Calculated properties

Within DD-PBE0 on HSE06 geometries, a substitutional aluminum impurity at the tin site neighboring a substitutional tantalum impurity at the tin site (AlSn–TaSn) in rutile SnO2 (P42/mnm) (charge +1, spin 1/2, about Cs symmetry, nucleus: Sn with 6 O at 2.07 to 2.08 Å, 4.6 Å from the atom with the most spin) is found to have a spin-up minus spin-down electron count in the atom's Voronoi cell of -0.001 electrons.
Within DFT-HSE06, a substitutional nitrogen impurity at the oxygen site neighboring a substitutional nitrogen impurity at the oxygen site (NO–NO) in bixbyite Y2O3 (charge +2, spin 1, about C2 symmetry, nucleus: Y with 5 O at 2.17 to 2.28 Å and 1 N at 2.56 Å, 2.56 Å from the atom with the most spin, mean of 4 alike) is found to have a spin-up minus spin-down electron count in the atom's Voronoi cell of 0.027 electrons, a s contribution to the site's PAW-sphere spin magnetisation of 0.004 electrons, a net p-electron spin within the atom's projector augmented-wave sphere of 0.015 electrons, a N_d↑ − N_d↓ in the atom's PAW sphere of 0.018 electrons and a f-projected spin magnetization within the atom's PAW sphere of 0.004 electrons.
A magnesium substitutional neighboring a tin substitutional (MgC–SnC) in diamond (C) (charge +2, spin 1, about C3v symmetry, nucleus: Sn with 6 C at 2.01 to 2.29 Å and 1 Mg at 2.25 Å, part of the defect, 2.01 Å from the atom with the most spin) was studied in PBEsol on HSE06 geometries (remark: probably depends on the cell's size), where its spin-up minus spin-down electron count in the atom's Voronoi cell equals 0.040 electrons.
Within r2SCAN on HSE06 geometries, an oxygen vacancy neighboring an oxygen vacancy (VO–VO) in A-La2O3 (charge +1, spin 1/2, on the O site with 6 La at a mean 2.73 Å and the O site with 4 La at a mean 2.39 Å, about Cs symmetry, nucleus: La with 6 O at 2.33 to 2.74 Å, 6.94 Å from the atom with the most spin) is found to have a spin-up minus spin-down electron count in the atom's Voronoi cell of 0.109 electrons.
Within r2SCAN on HSE06 geometries, a substitutional nickel impurity at the silicon site (NiSi) in zinc-blende SiC (3C polytype, charge 0, spin 1, about Cs symmetry, nucleus: C with 3 Si at 1.86 to 1.89 Å and 1 Ni at 1.95 Å, 1.95 Å from the atom with the most spin) is found to have a spin-up minus spin-down electron count in the atom's Voronoi cell of 0.172 electrons.
Within PBEsol on HSE06 geometries, a substitutional hafnium impurity at the aluminum site neighboring a substitutional hafnium impurity at the aluminum site (HfAl–HfAl) in AlN (charge 0, spin 1, about Cs symmetry, nucleus: Hf with 5 N at 2.05 to 2.90 Å, part of the defect and with the most spin, mean of 2 alike) (remark: the ground state is unsure) is found to have a spin-up minus spin-down electron count in the atom's Voronoi cell of 0.516 electrons.
Within DD-PBE0 on HSE06 geometries, a substitutional beryllium impurity at the gallium site neighboring a gallium vacancy (BeGa–VGa) in GaN (charge -1, spin 3/2, about C1 symmetry, nucleus: Ga with 4 N at 1.93 to 1.95 Å, 3.93 Å from the atom with the most spin) is found to have a spin-up minus spin-down electron count in the atom's Voronoi cell of -0.003 electrons.
Within r2SCAN on HSE06 geometries, a substitutional calcium impurity at the hafnium site neighboring a substitutional tungsten impurity at the hafnium site (CaHf–WHf) in monoclinic HfO2 (P21/c) (charge -2, spin 1, about C1 symmetry, nucleus: Hf with 7 O at 2.05 to 2.23 Å, 3.41 Å from the atom with the most spin) is found to have a spin-up minus spin-down electron count in the atom's Voronoi cell of 0.004 electrons.
A substitutional palladium impurity at the silicon site (PdSi) in zinc-blende Si0.5Ge0.5 (an ordered alloy, charge +1, spin 1/2, about C3v symmetry, nucleus: Ge with 4 Si at 2.40 to 2.41 Å, 7.96 Å from the atom with the most spin, mean of 3 alike) was studied in PBEsol on HSE06 geometries (remark: sensitive to the k-mesh), where its spin-up minus spin-down electron count in the atom's Voronoi cell equals 0.012 electrons.
Within r2SCAN on HSE06 geometries, an oxygen vacancy neighboring an oxygen vacancy (VO–VO) in zircon-type ZrSiO4 (charge -3, spin 1/2, about C1 symmetry, nucleus: O with 1 Si at 1.70 Å and 2 Zr at 2.10 to 2.20 Å, 3.8 Å from the atom with the most spin) is found to have a spin-up minus spin-down electron count in the atom's Voronoi cell of 0.013 electrons.
Within DFT-HSE06, Rh on Hf's site in HfZrO4 (Pc) (polar orthorhombic phase, Hf and Zr in alternate (001) planes, charge +1, spin 1, about C1 symmetry, nucleus: Zr with 7 O at 2.06 to 2.28 Å, 3.64 Å from the atom with the most spin) is found to have a spin-up minus spin-down electron count in the atom's Voronoi cell of 0.005 electrons, a s contribution to the site's PAW-sphere spin magnetisation of 0.002 electrons, a net p-electron spin within the atom's projector augmented-wave sphere of 0.001 electrons and a N_d↑ − N_d↓ in the atom's PAW sphere of 0.003 electrons.
A substitutional gold impurity at the indium site (AuIn) in InP (charge +1, spin 3/2, about Td symmetry, nucleus: In with 4 P at 2.56 Å, 7.22 Å from the atom with the most spin, mean of 12 alike) was studied in DD-PBE0 on HSE06 geometries (remark: the ground state is unsure), where its spin-up minus spin-down electron count in the atom's Voronoi cell equals -0.001 electrons.
Within DD-PBE0 on HSE06 geometries, P on Ga's site in zinc-blende GaP (F-43m) (charge +1, spin 1/2, about C3v symmetry, nucleus: P with 4 P at 2.25 to 2.57 Å, part of the defect, 2.57 Å from the atom with the most spin) is found to have a spin-up minus spin-down electron count in the atom's Voronoi cell of 0.168 electrons.
A substitutional germanium impurity at the zirconium site neighboring a substitutional tantalum impurity at the zirconium site (GeZr–TaZr) in monoclinic ZrO2 (P21/c) (charge 0, spin 1/2, about C1 symmetry, nucleus: Ta with 7 O at 1.96 to 2.25 Å, part of the defect, 3.89 Å from the atom with the most spin) was studied in r2SCAN on HSE06 geometries (remark: this charge is never the stable one), where its spin-up minus spin-down electron count in the atom's Voronoi cell equals 0.009 electrons.
A substitutional tin impurity at the silicon site neighboring an interstitial copper atom (Sn_{Si}–Cu_{i}) in α-quartz SiO2 (P3221) (charge +2, spin 1/2, about C1 symmetry, nucleus: Si with 4 O at 1.57 to 1.68 Å, 2.75 Å from the atom with the most spin) was studied in DD-PBE0 on HSE06 geometries, where its spin-up minus spin-down electron count in the atom's Voronoi cell equals 0.000 electrons.
An indium substitutional neighboring an interstitial chromium atom (In_{Si}–Cr_{i}) in Si (charge 0, spin 5/2, about C3v symmetry, nucleus: In with 4 Si at 2.45 to 2.60 Å and 1 Cr at 2.64 Å, part of the defect, 2.64 Å from the atom with the most spin) was studied in DD-PBE0 on HSE06 geometries, where its spin-up minus spin-down electron count in the atom's Voronoi cell equals 0.063 electrons.
Within PBEsol on HSE06 geometries, Al on Ti's site next to F on O's site in rutile TiO2 (P42/mnm) (charge +1, spin 1/2, about C1 symmetry, nucleus: Al with 5 O at 1.85 to 1.94 Å and 1 F at 1.92 Å, part of the defect, 1.94 Å from the atom with the most spin) is found to have a spin-up minus spin-down electron count in the atom's Voronoi cell of -0.004 electrons.
Within DD-PBE0 on HSE06 geometries, an indium substitutional neighboring a sulfur substitutional (InGe–SGe) in Ge (at the measured lattice, charge 0, spin 1/2, about C3v symmetry, nucleus: Ge with 4 Ge at 2.45 to 2.46 Å, 3.92 Å from the atom with the most spin, mean of 6 alike) (remark: the cell is far too small for this state; sensitive to the k-mesh) is found to have a spin-up minus spin-down electron count in the atom's Voronoi cell of 0.015 electrons.
Si on As's site next to a vacancy of Ga in zinc-blende GaAs (F-43m) (charge -1, spin 1/2, about Cs symmetry, nucleus: Ga with 4 As at 2.45 to 2.47 Å, 2.46 Å from the atom with the most spin, mean of 2 alike) was studied in r2SCAN on HSE06 geometries (remark: this charge is never the stable one), where its spin-up minus spin-down electron count in the atom's Voronoi cell equals 0.018 electrons.
Within r2SCAN on HSE06 geometries, a substitutional yttrium impurity at the aluminum site neighboring a substitutional yttrium impurity at the aluminum site (YAl–YAl) in alpha-Al2O3 (charge +1, spin 1/2, about C1 symmetry, nucleus: Y with 9 O at 2.03 to 2.88 Å, part of the defect, 2.51 Å from the atom with the most spin) is found to have a spin-up minus spin-down electron count in the atom's Voronoi cell of -0.004 electrons.
Within PBEsol on HSE06 geometries, a substitutional aluminum impurity at the magnesium site neighboring a magnesium vacancy (AlMg–VMg) in MgO (charge +1, spin 1, about C2v symmetry, nucleus: Mg with 6 O at 2.05 to 2.14 Å, 2.14 Å from the atom with the most spin, mean of 4 alike) is found to have a spin-up minus spin-down electron count in the atom's Voronoi cell of -0.003 electrons.
A substitutional titanium impurity at the hafnium site (TiHf) in zircon-type HfSiO4 (charge -2, spin 1, about Cs symmetry, nucleus: Ti with 8 O at 2.12 to 2.71 Å, part of the defect and with the most spin) was studied in DFT-HSE06, where its spin-up minus spin-down electron count in the atom's Voronoi cell equals 1.743 electrons, its s contribution to the site's PAW-sphere spin magnetisation equals 0.008 electrons, its net p-electron spin within the atom's projector augmented-wave sphere equals 0.008 electrons and its N_d↑ − N_d↓ in the atom's PAW sphere equals 1.667 electrons.
Within DD-PBE0 on HSE06 geometries, a substitutional palladium impurity at the silicon site (PdSi) in beta-Si3N4 (charge 0, spin 1, about C1 symmetry, nucleus: Pd with 4 N at 1.88 to 2.05 Å, part of the defect and with the most spin) (remark: the ground state is unsure) is found to have a spin-up minus spin-down electron count in the atom's Voronoi cell of 0.829 electrons.